DFT results

Task: estimate the WC result for a neutral O interstitial in ScPd5In4 (space group P4/mmm) (40-atom cell).
Answer: DOS within ~0.4 eV of EF 0.389 states/eV per atom

Task: estimate the HSE12s result for Zn on the Pd site (Zn_{Pd}) (next to 12 Pd) in tetragonal intermetallic CoPd3 (space group P4/mmm) (1/24 substitution).
Answer: DOS within ~0.4 eV of EF 0.301 states/eV per atom, spin polarisation of the electronic states near the Fermi level -27.40 % and maximum spin magnetic moment on a single atom 2.596 μB